{"formula": "Sn3S5Te", "sg": "P3m1", "xc": "rVV10", "remark": "without LO-TO splitting", "highest phonon wavenumber at q = 0 (without LO–TO splitting) [cm⁻¹]": 314}
{"formula": "AlB2P3", "sg": "P3m1", "case": "+1.5% uniaxial strain along [0001]", "xc": "HSE06", "⟨ε⊥⟩ [%]": -0.235}
{"formula": "tetragonal barium tungsten oxide (BaWO4)", "sg": "I4_1/amd", "xc": "HSE06", "theoretical Eg^dir [eV]": 6.065}
{"formula": "trigonal BeHSbSr", "sg": "P3m1", "case": "under uniaxial strain of +1.5% in the [0001] direction", "xc": "LDA", "theoretical band-gap energy [eV]": 1.4}
{"formula": "CdPb4SSe4", "sg": "I-4m2", "case": "on the lattice of CdHg4SSe4", "xc": "r²SCAN", "min. optical phonon freq. at Γ (imag. as negative) [cm⁻¹]": -95.38}
{"formula": "trigonal Ag2CaSeTe", "sg": "P3m1", "xc": "HSE06", "density [g/cc]": 6.014, "mean NN distance [angstrom]": 2.838, "a [angstrom]": 4.487, "unit cell dimension c [angstrom]": 7.323, "⟨d⟩ from the Ca site to its 12 NNs [angstrom]": 3.465}
{"formula": "Pb5C4Ge", "sg": "I-4m2", "xc": "PBEsol", "V/N [Å3/atom]": 21}
{"formula": "tetragonal Ni2PdRu", "sg": "P4/mmm", "xc": "HISS", "remark": "doubtful: a missing or small moment may come from starting with too little spin, or none", "V/N [Å3/atom]": 12}
{"formula": "rhombohedral ordered AsSbS1.5Se1.5", "sg": "R3m", "xc": "PET-OMAD-S+D3(BJ) (machine-learned potential)", "V/N [Å3/atom]": 22}
{"formula": "orthorhombic TaTiW", "sg": "Amm2", "xc": "SevenNet-0 (machine-learned potential)", "min. optical phonon freq. at Γ (imag. as negative) [cm⁻¹]": 57.39}
{"formula": "rhombohedral ordered Sn0.2Ge0.8", "sg": "R3m", "case": "at 6 GPa", "xc": "r²SCAN", "V/N [Å3/atom]": 23}
{"formula": "orthorhombic HfNb", "sg": "Cmmm", "xc": "r²SCAN", "theoretical band-gap energy [eV]": 0.0, "expt.": "HfNb (phase not stated): band gap = 0 eV (a metal, no gap)"}
{"formula": "cubic AgBaSrZn", "sg": "F-43m", "xc": "MS-PBEl", "density of electronic states g(E) within roughly 0.2 eV on either side of the Fermi level [states/eV per atom]": 0.875, "average Fermi velocity [10⁵ m/s]": 4.522}
{"formula": "delafossite CuGaO2", "sg": "R-3m", "case": "at 10 GPa", "xc": "PBEsol+U", "mean electronic dielectric constant ε∞": 5.223, "mean long-wavelength refractive index": 2.285, "birefringence Δn (ne − no)": -0.175}
{"formula": "CsSrH2F", "sg": "P4/mmm", "xc": "PBEsol", "V/N [Å3/atom]": 22}
{"formula": "Rb5TlC2O6F2", "sg": "Pm", "xc": "SevenNet-l3i5 (machine-learned potential)", "V/N [Å3/atom]": 20}
{"formula": "Sn3C", "sg": "Imm2", "xc": "LDA", "density of electronic states g(E) within roughly 0.2 eV on either side of the Fermi level [states/eV per atom]": 0.231}
{"formula": "Sr2Fe2OSe2F2", "sg": "I4/mmm", "xc": "PBEsol", "maximum spin magnetic moment on a single atom [Bohr magnetons]": 3.186}
{"formula": "orthorhombic ordered Hf0.5Ti0.5GaSb", "sg": "Imma", "xc": "HSE06", "heat of formation [eV atom⁻¹]": -0.3}
{"formula": "TiCoCuIn", "sg": "F-43m", "xc": "PET-OMat-S (machine-learned potential)", "heat of formation [eV atom⁻¹]": -0.1}
{"formula": "ZrRhAs", "sg": "F-43m", "xc": "DD-r2SCANH", "theoretical Eg^dir [eV]": 1.985}
{"formula": "monoclinic CsLiMgO2", "sg": "C2/m", "xc": "HSE06", "min. optical phonon freq. at Γ (imag. as negative) [cm⁻¹]": 34.44}
{"formula": "GaIn4As3Sb2", "sg": "R3m", "xc": "LDA", "V/N [Å3/atom]": 29}
{"formula": "tetragonal AgO4SbZn", "sg": "I-4", "xc": "HSE06", "V/N [Å3/atom]": 17}